DFT results

Rb2Al2As2O (space group C2/m)
functional: r2SCAN
onset energy of strong light absorption (abs. coeff. 10/μm): 3.240 eV
R at 589 nm: 20.04 %
refractive index at 589 nm: 2.621
extinction coefficient κ (λ = 589 nm): 0.000
refractive index at 193 nm: 1.898
extinction coefficient κ (λ = 193 nm): 1.736

BaNbP2O8 (space group P-3m1), [0001]–[1-100] shear strain: +3.38%
functional: r2SCAN
remark: doubtful
smallest first-neighbour distance of barium: 2.868 Å